Computed values

EAM (force field) predicts that CoPtCuNi (P4mm) has a wavenumber of the lowest-lying optical phonon at the Brillouin zone centre (negative if imaginary) of 104.7 cm⁻¹.
DFT-PBEsol gives tetragonal rutile SnO2 a wavenumber of the lowest-lying optical phonon at the Brillouin zone centre (negative if imaginary) of 103.1 cm⁻¹.
DFT-PBE predicts that Mg2Zn2Se3Te (P3m1) has a wavenumber of the lowest-lying optical phonon at the Brillouin zone centre (negative if imaginary) of 34.25 cm⁻¹.
GFN1-xTB (tight binding) predicts that GaB3N2P2 (Imm2) (-0.8% (010) biaxial strain) has a wavenumber of the lowest-lying optical phonon at the Brillouin zone centre (negative if imaginary) of -63.67 cm⁻¹.